Computed values

At the HSEsol level, a free-standing 2D crystal of molybdenum(IV) sulfide (two layers, parallel, S over S) shows a computed smallest direct gap of 2.394 eV. At the r²SCAN+D3(BJ) level, a sheet of Sb2SeTe2 (remark: doubtful) shows an ionization potential of 5.0 eV.